r2SCAN+U run on Gd4Mo4O11 (Pbam) finished: average net Bader charge per Gd atom = 2.16 e, average net Bader charge per Mo atom = 1.45 e, average net Bader charge per O atom = -1.31 e
r2SCAN+rVV10 run on AlK3S3 (C2/m) finished: average net Bader charge per K atom = 0.81 e, average net Bader charge per Al atom = 2.33 e, average net Bader charge per S atom = -1.59 e
DFT (r2SCAN) run on C-type AlO9P3 finished: average net Bader charge per Al atom = 2.64 e, average net Bader charge per P atom = 3.92 e, average net Bader charge per O atom = -1.60 e
DFT (r2SCAN) run on BNaO4Si (P63) finished: average net Bader charge per Na atom = 0.89 e, average net Bader charge per Si atom = 3.33 e, average net Bader charge per B atom = 2.46 e, average net Bader charge per O atom = -1.67 e
DFT (r2SCAN) run on Ag3In4MgSr2 (P-4m2) finished: average net Bader charge per Sr atom = 1.40 e, average net Bader charge per Mg atom = 1.37 e, average net Bader charge per Ag atom = -0.80 e, average net Bader charge per In atom = -0.45 e
r2SCAN+U run on CsF6NaNp (P-31c) finished: average net Bader charge per Cs atom = 0.95 e, average net Bader charge per Na atom = 0.91 e, average net Bader charge per Np atom = 2.77 e, average net Bader charge per F atom = -0.77 e
DFT (r2SCAN) run on Sc3Y4 (C2/m) finished: average net Bader charge per Y atom = 0.37 e, average net Bader charge per Sc atom = -0.44 e
DFT (r2SCAN) run on F9Mg2Tl3Zn (P-3m1) finished: average net Bader charge per Tl atom = 0.88 e, average net Bader charge per Mg atom = 1.80 e, average net Bader charge per Zn atom = 1.52 e, average net Bader charge per F atom = -0.86 e